BiSbO4 in Cmmm
functional: DFT (PBE)
min. optical phonon freq. at Γ (imag. as negative): 73.85 cm^-1
average electronic part of the relative permittivity: 6.441

TiSiC2 in P3m1, -1% uniaxial strain along [0001]
functional: PET-MAD-S 1.6 (machine-learned potential)
min. optical phonon freq. at Γ (imag. as negative): 240.9 cm^-1

PtNiAl3 in P3m1
functional: MACE-MPA-0 (machine-learned potential)
min. optical phonon freq. at Γ (imag. as negative): 131.2 cm^-1

GaPb2BiO6 in Fm-3m
functional: DFT (PBE)
min. optical phonon freq. at Γ (imag. as negative): -176.9 cm^-1

ordered InP0.25As0.75 in R3m
functional: PET-OMat-S (machine-learned potential)
min. optical phonon freq. at Γ (imag. as negative): 36.14 cm^-1

ZnInAl in P4mm
functional: DFT (PBEsol)
min. optical phonon freq. at Γ (imag. as negative): 34.93 cm^-1

Al2CTe in R3m, +4.5% shear strain between [1-100] and [0001]
functional: rev-vdW-DF2
min. optical phonon freq. at Γ (imag. as negative): 108.4 cm^-1

Pt3Au2CuSn6 in P-3m1
functional: PET-OMat-S (machine-learned potential)
min. optical phonon freq. at Γ (imag. as negative): 28.78 cm^-1